We ran rev-vdW-DF2 on CCHCHCHC* on Al/Ni-terminated NiAl(110) precovered with 8.5 O*/nm² (surface cell area 0.94 nm²) (remark: the layer rearranges into a higher form than its reference, and a lower one may exist) and found that its minimum adsorbate–surface C–Ni distance is 1.91 Å, its minimum adsorbate–surface C–Al distance is 2.11 Å, its intra-adsorbate C–C bond length is 1.40 Å and its r$_{max}$(C–H), adsorbate-internal bonds is 1.10 Å.